Calculated properties

tetragonal BaTiO3, H_i | DD-RSH-CAM (remark: the perfect host is probably unstable at 0 K; a lower state may be missing; this method missed its lab check) | transition level above valence band (+1/0): 3.65 eV | transition level below conduction band (+1/0): 0.70 eV